Calculated properties

Within r²SCAN-D4//ωB97X-D3(BJ), gas-phase Cr(OH)$_2$ fragmentation yielding Cr(OH) and OH (remark: not checked against measurements) is found to have a bond dissociation energy at 0 K of 4.04 eV.
Within B2GP-PLYP-D3(BJ)//ωB97X-D3(BJ), the gas-phase dissociation AlMe2(NMe3) → AlMe(NMe3) + CH3 (remark: not checked against measurements) is found to have a bond dissociation energy at 0 K of 2.30 eV.
the gas-phase dissociation TiF4(SMe2) → TiF4 + Me2S was studied in r²SCAN-D4//ωB97X-D3(BJ) (remark: not checked against measurements), where its bond dissociation energy at 0 K equals 0.58 eV.
the gas-phase dissociation Hf(MeCp)Me → Hf(MeCp) + CH3 was studied in PBE0-D3(BJ)//ωB97X-D3(BJ) (remark: not checked against measurements), where its bond dissociation energy at 0 K equals 3.06 eV.